{"formula": "zinc-blende SiGe", "sg": "F-43m", "xc": "optB88-vdW", "volume per atom [Å³ per atom]": 22.2}
{"formula": "Hf2 N4 Nb1 Zr1", "sg": "Cmmm", "case": "under uniaxial strain of -1.5% in the [001] direction", "xc": "PBEsol", "volume per atom [Å³ per atom]": 11.2}
{"formula": "As1 Ga1 In1 Sb1", "sg": "P3m1", "case": "-0.75% biaxial strain parallel to (0001)", "xc": "PET-OMAD-S (machine-learned potential)", "volume per atom [Å³ per atom]": 28.1}
{"formula": "As1 Ca3 Ge1", "sg": "Pm3̄m", "xc": "PBE", "volume per atom [Å³ per atom]": 33.3}